{"compound": "wurtzite AlN", "system": "platinum incorporated on the aluminum sublattice, charge -2, spin 1/2, about C1 symmetry, nucleus: N with 3 Al at 1.81 to 1.85 Å and 1 Pt at 2.17 Å, 2.17 Å from the atom with the most spin", "method": "r2SCAN on HSE06 geometries", "¹⁴N NQCC [MHz]": 2.10, "Voronoi spin population of the atom [electrons]": 0.110}
{"compound": "wurtzite GaN", "system": "aluminum incorporated on the gallium sublattice adjacent to calcium incorporated on the gallium sublattice, charge +1, spin 1, about C1 symmetry, nucleus: N with 3 Ga at 1.96 to 1.98 Å and 1 Ca at 2.26 Å, 3.84 Å from the atom with the most spin", "method": "r2SCAN on HSE06 geometries", "¹⁴N NQCC [MHz]": 2.06, "Voronoi spin population of the atom [electrons]": 0.552}
{"compound": "h-BN", "space_group": "P63/mmc", "system": "Al on B's site next to C on B's site, at the measured lattice, charge 0, spin 1/2, about C1 symmetry, nucleus: N with 1 C at 1.40 Å and 2 B at 1.43 to 1.46 Å, 1.4 Å from the atom with the most spin", "method": "r2SCAN on HSE06 geometries", "¹⁴N NQCC [MHz]": 2.10, "Voronoi spin population of the atom [electrons]": 0.026}
{"compound": "monoclinic HfO2", "space_group": "P21/c", "system": "N on O's site next to Ti on Hf's site, charge 0, spin 1/2, on the O site with 3 Hf at a mean 2.08 Å, about C1 symmetry, nucleus: N with 1 Ti at 1.95 Å and 2 Hf at 2.16 to 2.22 Å, part of the defect and with the most spin", "method": "r2SCAN on HSE06 geometries", "remark": "this charge is never the stable one", "¹⁴N NQCC [MHz]": 5.95, "Voronoi spin population of the atom [electrons]": 0.826}